Computed values

V_O + Cl near the interface of a-ZrO2 on a-Al2O3 (a-Al2O3 side of interface 1, d = 0.1 Å) was studied in hybrid DFT (HSE06) (remark: one site in one model; not checked against measurements), where its binding energy (positive if bound) relative to a free Cl atom (charge +1 before and after) equals 4.20 eV, its binding energy (positive if bound) relative to a free Cl atom (charge 0 before and after) equals 3.13 eV, its binding energy (positive if bound) relative to a free Cl atom (charge -1 before and after) equals 2.82 eV and its binding energy (positive if bound) relative to a free Cl atom (Fermi level at the CBM of amorphous ZrO2) equals 2.82 eV.
a near-interface Si dangling bond (three N neighbours) with an extra Cl, Si3N4 on polar-face Al0.25Ga0.75N (a-Si3N4/Al0.25Ga0.75N(000-1) N-face, interface 2, 1.0 Å into the a-Si3N4) was studied in DFT (r2SCAN) (remark: one site in one model; the site was built around H, so may be tight; a lower structure may be missing; not checked against measurements), where its binding energy (positive if bound) relative to a free Cl atom (charge 0 before and after) equals 3.84 eV, its binding energy (positive if bound) relative to a free Cl atom (Fermi level at the VBM of Al0.25Ga0.75N) equals 1.30 eV, its binding energy (positive if bound) relative to a free Cl atom (Fermi level at mid-gap of Al0.25Ga0.75N) equals 2.75 eV and its binding energy (positive if bound) relative to a free Cl atom (Fermi level at the CBM of Al0.25Ga0.75N) equals 3.84 eV.
a Si dangling bond (backed by three O) with added Cl near the interface of SiO2 on Si0.75Ge0.25(001) strained to Si (3.6 Å into the amorphous SiO2 from interface 2) was studied in hybrid DFT (HSE06) (remark: one site in one model; the site was built around H, so may be tight; a lower structure may be missing; not checked against measurements), where its binding energy (positive if bound) relative to a free Cl atom (charge 0 before and after) equals 4.92 eV, its binding energy (positive if bound) relative to a free Cl atom (Fermi level at the VBM of Si0.75Ge0.25) equals 4.92 eV, its binding energy (positive if bound) relative to a free Cl atom (Fermi level at mid-gap of Si0.75Ge0.25) equals 4.92 eV and its binding energy (positive if bound) relative to a free Cl atom (Fermi level at the CBM of Si0.75Ge0.25) equals 4.92 eV.
Within hybrid DFT (HSE06), the Cl-decorated V_O near the interface of HfO2/SiO2/Si(001) (in amorphous SiO2, 0.1 Å from interface 1, where the upper (001) face of Si meets SiO2) (remark: one site in one model; the passivant doesn't stay bonded at the defect; its rebonding leaves an atom further out short of a bond; not checked against measurements) is found to have a binding energy (positive if bound) relative to a free Cl atom (charge 0 before and after) of 1.81 eV.